DFT results

HSE06 on r2SCAN geometries predicts that an O atom (bonded to 4 Zn at 1.91 to 1.97 Å) in amorphous In-Zn oxide (In:Zn = 1:2) (defect-free, quenched sample 3) (remark: such values missed their lab check; a learned potential made the glass) has a ¹⁷O NMR quadrupolar coupling parameter C_Q of -1.79 MHz.

LAK on r2SCAN geometries gives an O atom (neighbours Ga at 1.83 Å (which has 4 O), Zn at 1.95 Å (4 O), Zn at 1.98 Å (4 O); 2.85 Å from the defect) at an O vacancy with one H 3.9 Å away (charge -1; as H on metal; the missing O was bonded to 1 In, 2 Ga and 1 Zn; the metals nearest to the vacant site are Zn at 1.5 Å, Ga at 1.8 Å, Ga at 2.1 Å, Zn at 2.6 Å and In at 3.6 Å) in amorphous indium gallium zinc oxide with an atomic ratio of In:Ga:Zn = 2:3:1 (remark: such values missed their lab check; a learned potential made the glass; metals trap two of the electrons, and in HSE06 such forms are almost never as stable as charge +1) a ¹⁷O NMR quadrupolar coupling parameter C_Q of 4.86 MHz and a quadrupolar asymmetry of 0.24.

LAK on r2SCAN geometries predicts that an O atom (bonded to 4 In; 3.76 Å from the defect) at an O vacancy (charge +2; the missing O was bonded to 3 In and 1 Zn; nearest metals In at 2.0 Å, Zn at 2.4 Å, In at 2.5 Å, In at 2.6 Å and Zn at 3.2 Å) in amorphous In-Zn oxide (In:Zn = 2:1) (remark: such values missed their lab check; a learned potential made the glass) has a ¹⁷O NMR quadrupolar coupling parameter C_Q of 2.20 MHz.

LAK on r2SCAN geometries gives an O atom (bonded to 1 In and 2 Ga; 3.27 Å from the defect) at an O vacancy with one H 2.1 Å away (charge -1; as H on metal; the missing O was bonded to 3 Ga; the metals nearest to the vacant site are Ga at 1.7 Å, In at 1.7 Å, Ga at 2.7 Å, Ga at 3.3 Å and Ga at 3.4 Å) in amorphous In-Ga-O with In:Ga = 1:1 (remark: such values missed their lab check; a learned potential made the glass; metals trap two of the electrons, and in HSE06 such forms are almost never as stable as charge +1; includes a lasting rearrangement of the glass) a ¹⁷O NMR quadrupolar coupling parameter C_Q of 4.65 MHz.

HSE06 on r2SCAN geometries predicts that an O atom (bonded to 1 In and 2 Ga; 2.63 Å from the defect) at interstitial H (charge -1; as a hydroxyl; nearest metals Ga at 2.5 Å, Ga at 2.5 Å, Ga at 2.5 Å, Ga at 2.6 Å and In at 2.8 Å) in amorphous In-Ga-O with In:Ga = 1:2 (remark: such values missed their lab check; a learned potential made the glass; metals trap two of the electrons, and in HSE06 such forms are almost never as stable as charge +1; includes a lasting rearrangement of the glass) has a ¹⁷O NMR quadrupolar coupling parameter C_Q of 3.83 MHz.

HSE06 on r2SCAN geometries gives an O atom (bonded to 1 In and 2 Ga; 1.72 Å from the defect) at an O vacancy (charge +2; the missing O was bonded to 2 In and 2 Ga; nearest metals Ga at 1.7 Å, Ga at 2.2 Å, In at 2.5 Å, In at 2.9 Å and Ga at 3.1 Å) in amorphous In-Ga-O with In:Ga = 1:5 (remark: such values missed their lab check; a learned potential made the glass; includes a lasting rearrangement of the glass) a ¹⁷O NMR quadrupolar coupling parameter C_Q of 4.72 MHz.

HSE06 on r2SCAN geometries gives an O atom (bonded to 2 In, 1 Ga and 1 Zn at 1.86 to 2.27 Å) in amorphous In-Ga-Zn oxide (In:Ga:Zn = 3:2:1) (defect-free, quenched sample 8) (remark: such values missed their lab check; a learned potential made the glass; the sign means little, as η is near 1) a ¹⁷O NMR quadrupolar coupling parameter C_Q of 2.29 MHz.

r²SCAN predicts that an O atom (bonded to 1 In and 2 Ga; 3.29 Å from the defect) at an O vacancy (charge 0; the missing O was bonded to 1 Ga and 2 Zn; nearest metals Zn at 1.5 Å, Ga at 1.7 Å, Zn at 1.9 Å, Ga at 3.2 Å and In at 3.6 Å) in amorphous indium gallium zinc oxide with an atomic ratio of In:Ga:Zn = 1:4:1 (remark: such values missed their lab check; a learned potential made the glass; includes a lasting rearrangement of the glass) has a ¹⁷O NMR quadrupolar coupling parameter C_Q of 6.04 MHz and a quadrupolar asymmetry of 0.18.